Compound, Case, Theory, Remark, Result
(101) face of α-cristobalite (SiO2) bearing 4.9 OCH3 groups per square nanometer, "reaction MoOCl4 → MoOCl4* (with its Mo=O added across a bond of the surface's Si, which opens), 1.63 nm² cell, gas at 10 Pa", transition-state theory on rev-vdW-DF2//r2SCAN+rVV10, "this method missed its lab check on sticking probabilities; the product can fall back, so it assumes a further step that takes 1 s; with estimated vibrations", "log10 of the net rate per site in s⁻¹, ignoring competing reactions (150 °C) -31.3; log10 of the net rate per site in s⁻¹, ignoring competing reactions (250 °C) -26.0; log10 of the net rate per site in s⁻¹, ignoring competing reactions (350 °C) -24.0; log10 of the net rate per site in s⁻¹, ignoring competing reactions (450 °C) -22.7"
clean Ru(0001), "reaction Ru(tmm)(CO)3 → Ru(tmm)(CO)2* + CO* (Ru(tmm)(CO)3 = tricarbonyl(trimethylenemethane)ruthenium) at a full inhibitor layer of p-toluidine (bound by toluidine → C7H8N* + ½ H2; 1.9 per nm²), 1.57 nm² cell", rev-vdW-DF2//r2SCAN+rVV10, "not checked against measurements; from a constrained structure, not a true saddle; the inhibitors move aside, over an unknown barrier; the top may be a constrained point on the way into the layer", "transition-state energy (relative to the separated reactants) 0.75 eV; shift of the transition-state energy by the inhibitor (inhibited less uninhibited surface, each at its best site) 4.09 eV"
"amorphous MoO3, OH coverage 4.1 nm⁻² (native MoOx model)", "reaction O-[C3H9Si]* + MoCl5 → O-MoCl4* + [C3H9Si]Cl at a full inhibitor layer of (dimethylamino)trimethylsilane (bound by SiMe3(NMe2) + H* → SiC3H9* + C2H7N; 2.7 per nm²), less one molecule per cell,, 1.46 nm² cell, gas at 10 Pa", transition-state theory on optB88-vdW//r2SCAN+rVV10, "not checked against measurements; a product has no bond to the surface, and might desorb; a surface atom is drawn up, over an unknown barrier; its electronic state is in doubt; may be too low, as electrons probably enter the slab's coarsely sampled conduction band; one patch of a glass that a learned potential made; other bonds change too; with estimated vibrations", "log10 of the net rate per site in s⁻¹, ignoring competing reactions (250 °C) -16.9; log10 of the net rate per site in s⁻¹, ignoring competing reactions (400 °C) -13.2; log10 of the net rate per site in s⁻¹, ignoring competing reactions (550 °C) -10.8"
amorphous Si3N4 surface with 4.3 NH2 nm⁻² and 4.3 NH nm⁻², "reaction [C2H3O2]* + MoCp2H2 → H* + [C2H3O2]MoH(C5H5)2 (MoCp2H2 = bis(cyclopentadienyl)dihydridomolybdenum) at a full inhibitor layer of acetic acid (bound by AcOH + NH2* → C2H3O2* + NH3; 4.3 per nm²), less one molecule per cell,, 1.16 nm² cell", r2SCAN+rVV10, an unconfirmed saddle; one patch of a glass that a learned potential made; the slab has a lower form, Bader charge of the reacting Si atom at the transition state 3.14 e; Bader charge of the reacting O atom at the transition state -1.34 e; Bader charge of the reacting Mo atom at the transition state 1.46 e; Bader charge of the reacting H atom at the transition state -0.68 e
"pristine cubic TaN(100), distorted", "HfCl4 adsorbed on a full inhibitor layer of ethanol (bound by EtOH → C2H5O* + ½ H2; 7.8 per nm²), 1.54 nm² cell", r2SCAN+rVV10, not checked against measurements; its electronic state is in doubt; the ideal slab's distortion is peculiar to this cell, molecular adsorption energy (negative if bound) -0.37 eV
amorphous HfO2 with 6.7 OH per nm², "reaction [C4H7O2]* + HfCl4 → Cl* + [C4H7O2]HfCl3* at a full inhibitor layer of butanoic acid (bound by nPrCOOH + OH* → C4H7O2* + H2O; 5.0 per nm²), 1.19 nm² cell, gas at 10 Pa", transition-state theory on HSE06-D3(BJ)//r2SCAN+rVV10, not checked against measurements; a higher saddle may lie on the way; an unconfirmed saddle; one patch of a glass that a learned potential made; with estimated vibrations, log10 of the rate constant of the reaction from the adsorbed state in s⁻¹ (250 °C) 4.6
bare W(110), "reaction [C6H6N]* + MoCp2H2 → H* + [C6H6N]MoH(C5H5)2* (MoCp2H2 = bis(cyclopentadienyl)dihydridomolybdenum) at a full inhibitor layer of aniline (bound by aniline → C6H6N* + ½ H2; 2.7 per nm²), 1.48 nm² cell, gas at 10 Pa", transition-state theory on optB88-vdW//r2SCAN+rVV10, "not checked against measurements; from a constrained structure, not a true saddle; the true top may be higher; with estimated vibrations", log10 of the rate constant of the reaction from the adsorbed state in s⁻¹ (250 °C) -2.6
clean Cu(111), "reaction Ru(PhEt)(Et-chd) → RuC8H12* + C8H10* (Ru(PhEt)(Et-chd) = (1-ethyl-1,4-cyclohexadiene)(ethylbenzene)ruthenium), 1.48 nm² cell", optB88-vdW//r2SCAN+rVV10, not checked against measurements; a structure isn't fully relaxed, "reaction energy (from the separated reactants to the adsorbed products, with the surface annealed) -1.53 eV"
a-Al2O3 (7.2 OH/nm²), "reaction O-H* + MoO2(acac)2 → O-MoO2(acac)* + Hacac (MoO2(acac)2 = bis(acetylacetonato)dioxomolybdenum) at a full inhibitor layer of aniline (bound by aniline + OH* → C6H6N* + H2O; 4.5 per nm²), 1.11 nm² cell, gas at 10 Pa", transition-state theory on HSE06-D3(BJ)//r2SCAN+rVV10, "not checked against measurements; a surface atom is drawn up, over an unknown barrier; crowded by its periodic images; from a constrained structure, not a true saddle; one patch of a glass that a learned potential made; the slab has a lower form; with estimated vibrations", log10 of the rate constant of the reaction from the adsorbed state in s⁻¹ (250 °C) -43.8
Si(100)-(2×1) with one Si–NH2 and one Si–H per dimer and all Si–NH2 sites along the same edge of the row, "reaction N-H* + RuO4 → N-RuO3(OH)*, 1.18 nm² cell", HSE06-D3(BJ)//r2SCAN+rVV10, not checked against measurements, reaction energy (from the separated reactants to the adsorbed products) 0.06 eV
clean Ru(0001) compared with amorphous TiO2 with an OH density of 4.1 nm⁻², "initial uptake of tris(acetylacetonato)ruthenium with no inhibitor, precursor at 10 Pa", transition-state theory on r2SCAN+rVV10 (no better than guessing on published processes), "this method missed its lab check on sticking probabilities; first steps on ideal surfaces, not a film's selectivity; one patch of a glass that a learned potential made; the limits are for a further step that takes 1 s or no time; this approach missed its lab check on selectivity; uptake on Ru(0001) may be too high; uptake on TiO2 may be too high", lower limit of log10 of the uptake rate on Ru(0001) over that on TiO2 (150 °C) 0.0; upper limit of log10 of the uptake rate on Ru(0001) over that on TiO2 (150 °C) 5.2
TiN(100) (clean surface), "reaction C5HF6O2* + H2 → Hhfac + H* at a full inhibitor layer of hexafluoroacetylacetone (enol) (bound by Hhfac → C5HO2F6* + ½ H2; 2.8 per nm²), 1.78 nm² cell, gas at 10 Pa", transition-state theory on r2SCAN+rVV10, this method missed its lab check on layers' densities and losses; a higher saddle may lie on the way; an unconfirmed saddle; an upper limit; its electronic state is in doubt, Arrhenius activation energy of the reaction from the adsorbed state (250 °C) 1.62 eV; log10 of the prefactor of the reaction from the adsorbed state in s⁻¹ (250 °C) 12.1; log10 of the rate constant of the reaction from the adsorbed state in s⁻¹ (250 °C) -3.5; log10 of the reaction probability per collision (250 °C) -22.9
"Ge(100)-(2×1) with two H per dimer, one on each dimer atom", "reaction MoCl5 → MoCl4* + Cl*, 1.28 nm² cell", r2SCAN+rVV10, -, Mo-Ge distance at the transition state (a bond that the reaction forms) 2.99 Å; Cl-Ge distance at the transition state (a bond that the reaction forms) 2.46 Å; Mo-Cl distance at the transition state (a bond that the reaction breaks) 2.59 Å; lower bound on the transition state's imaginary frequency 106 cm-1
hydroxylated monoclinic ZrO2 (-111) surface with a bridging OH density of 4.5 nm⁻², "reaction O-H* + MoCl5 → O-MoCl4* + HCl at a full inhibitor layer of ethanol (bound by EtOH + OH* → C2H5O* + H2O; 4.5 per nm²), less one molecule per cell,, 1.33 nm² cell", r2SCAN+rVV10, -, reacting H-Cl distance at the transition state 1.99 Å; reacting Mo-O distance at the transition state 1.85 Å; reacting O-H distance at the transition state 1.02 Å; reacting Mo-Cl distance at the transition state 3.13 Å
bare Pt(111), "reaction Ru(acac)2(CO)2 → Ru(acac)(CO)2* + acac* (Ru(acac)2(CO)2 = bis(acetylacetonato)dicarbonylruthenium), 1.67 nm² cell", r2SCAN+rVV10, this method missed its lab check on barriers; a higher saddle may lie on the way; its electronic state is in doubt; the saddle may be that of another motion, transition-state energy (relative to the separated reactants) -2.04 eV
"amorphous Ta2O5 with 4.7 OH per nm², carrying the product of O-H* + MoOF4 → O-MoOF3* + HF", "reaction MoOF3* + H2 → MoHOF2* + HF, 1.27 nm² cell", r2SCAN+rVV10, an unconfirmed saddle; one patch of a glass that a learned potential made; the precursor's own reaction is doubtful; the slab has a lower form, H-F distance at the transition state (a bond that the reaction forms) 1.27 Å; Mo-H distance at the transition state (a bond that the reaction forms) 1.91 Å; H-H distance at the transition state (a bond that the reaction breaks) 0.87 Å; Mo-F distance at the transition state (a bond that the reaction breaks) 3.53 Å; lower bound on the transition state's imaginary frequency 273 cm-1